Calculations on LaYMo2N6 (Pbca) with r²SCAN yield a net magnetization of 0.00 μB/atom.
Calculations on BiMnF6 (P21/c) with r2SCAN+U+rVV10 yield an average volume per atom of 13.2 A^3/atom.
With r2SCAN+U, we obtain for Li36Ni9Ge2O31 (C2) a formation energy of -1.85 eV/atom.
With r²SCAN, we obtain for Fe3Si4B (I4/mcm) a ρ0λ of 29.6 10⁻¹⁶ Ω m², a ρλ along the best axis of 23.7 10⁻¹⁶ Ω m², a resistivity × electron MFP, worst axis of 59.6 10⁻¹⁶ Ω m² and a spin polarization of the current (negative for minority spin) of -67 %.
With r²SCAN, we obtain for Zn2Au2O3 (P-1) an average volume per atom of 13.3 A^3/atom.
With r²SCAN, we obtain for Cu8Mg3O16 (P-4) a calculated density of 5.06 g/cm^3, an energy relative to competing phases of 143 meV per atom, a cohesive energy of 4.01 eV/atom and a Fermi-level density of states of 0.44 per eV per atom.
Calculations on HfSi2N4 (Cmce) with r²SCAN yield an average volume per atom of 10.7 A^3/atom.
With r²SCAN, we obtain for Sc3O4 (Cc) a largest site-resolved magnetic moment of 0.06 Bohr magnetons, a magnetization of 0.00 T and an energy advantage of parallel spin alignment over the best alternative arrangement of 7 meV per magnetic atom.
With r2SCAN+rVV10, we obtain for ZnRh2SiS6 (C2/m) an average volume per atom of 17.6 A^3/atom.
Calculations on LaZnS3 (P21/c) (no spin) with r2SCAN+rVV10 yield a calculated density of 4.73 g/cm^3 and a cohesive energy of 4.64 eV/atom.
Calculations on the (101) surface of LiZn2InTe4 (I-42m) with r²SCAN yield a specific surface energy of 0.37 J/m2.
With r2SCAN+U, we obtain for Ni10Ge3O16 (R-3m) (remark: the magnetic order is undecided) a largest site-resolved magnetic moment of 1.71 Bohr magnetons, a magnetization of 0.33 T and an energy advantage of parallel spin alignment over the best alternative arrangement of -59.3 meV per magnetic atom.
With r²SCAN, we obtain for YMgCo2 (P2/m) a net magnetization of 0.80 μB/atom.
Calculations on TiMo2Mn2Ru4Zn2Sb (I4/mmm) with r²SCAN yield an energy relative to competing phases of 116 meV per atom and a Fermi-level density of states of 0.49 per eV per atom.
Calculations on BaNiC2 (P4/mmm) with r²SCAN yield a net magnetization of 0.00 μB/atom.
Calculations on Nb4As3(130) surface (Cmcm) with r²SCAN yield a specific surface energy of 1.65 J/m2.
Calculations on Co3NiIr5Pt (Pm) with r²SCAN yield a bulk modulus B0 of 285 GPa.
Calculations on CaAs2O6 (P-31m) with diffusion Monte Carlo on cohesion (with LDA's fixed nodes) yield an E_coh (DMC) of 4.74 eV/atom.
With HSE06, we obtain for PaSb (R-3m) a theoretical VBM–CBM gap of 0.00 eV.
With r²SCAN, we obtain for ScTeI7 (P-1) a net magnetization of 0.00 μB/atom.
With r²SCAN, we obtain for 8H-SiC(10-10) surface a specific surface energy of 3.79 J/m2. In experiments on SiC (hexagonal, P63mc), the mean surface energy is 3 J/m².
Calculations on LaAg5In2 (Pm) with r²SCAN yield a calculated density of 8.86 g/cm^3, an energy relative to competing phases of 25 meV per atom, a cohesive energy of 3.12 eV/atom and a Fermi-level density of states of 0.38 per eV per atom.
Calculations on NiPdP (P-62m) with r²SCAN (remark: the crystal is unstable) yield a ΔE_rxn for releasing Ni(s) of 0.40 eV per Ni atom.
With r²SCAN, we obtain for Fe2Ni2Ir (P42/mnm) a net magnetization of 1.70 μB/atom.
With r²SCAN, we obtain for monoclinic WO2 (P21/c) (spin polarization neglected) a calculated density of 10.81 g/cm^3 and a cohesive energy of 6.43 eV/atom. As measured, WO2 (P21/c) has a cohesive energy of 6.71 eV per atom (heats of formation). As measured, WO2 (monoclinic, P21/c) has a density of 10.82 g/cm³ (X-ray density).
With r2SCAN+U, we obtain for monoclinic Y2O3 (spin polarization neglected) a calculated density of 5.45 g/cm^3. Experimentally, Y2O3 (monoclinic, C2/m) has a density of 5.43 g/cm³.
With r²SCAN, we obtain for Li2CdGe (Fm-3m) a net magnetization of 0.00 μB/atom.
With r²SCAN, we obtain for Co2Zn3 (P4132) an average volume per atom of 12.4 A^3/atom.
Calculations on Ca2PbSnTeSe3 (R3m) with r2SCAN+rVV10 yield a shear modulus of elasticity of 31 GPa and an E-modulus of 78 GPa.
Calculations on antiperovskite Mn3RhN (Pm-3m) with r²SCAN yield a calculated density of 7.73 g/cm^3, an energy relative to competing phases of -20 meV per atom, a cohesive energy of 4.50 eV/atom and a Fermi-level density of states of 0.39 per eV per atom.
With r²SCAN, we obtain for Ba3Ge2 (R-3) a formation energy of -0.62 eV/atom.
With r²SCAN, we obtain for Sc4Si (Cmcm) a formation energy of -0.33 eV/atom.